LAK on r²SCAN geometries run on In-Ga-Zn oxide (amorphous, 2:2:1 metal atomic ratio), Ga atom (bonded to 4 O at 1.86 to 1.92 Å), pristine, quenched model 1 (remark: such values missed their lab check; a learned potential made the glass; the sign means little, as η is near 1) finished: ⁷¹Ga quadrupolar coupling constant C_Q = -14.4 MHz
DD-r²SCAN run on gallium nitride (GaN), H interstitial paired with Ge at the Ga position (H_i–Ge_Ga), most stable configuration of each charge state (remark: the pair may not be bound; not checked against measurements) finished: relaxation volume for q = +2, EF at the VBM = 6.6 Å³, relaxation volume at charge +2, Fermi level at the bottom of the conduction band = 18.6 Å³, biaxial strain coefficient of the formation energy ((001) plane, tensile strain positive) in charge state +2, Fermi energy at the valence-band maximum = -150 meV/%, strain derivative of the defect formation energy for uniaxial stress along [100] (tensile strain positive), charge state +2, EF at the VBM, minimum over defect orientations = -51 meV/%, max ∂E_form/∂ε for [100] uniaxial stress, tension positive, maximum taken over orientations, charge state q = +2, εF = VBM = -49 meV/%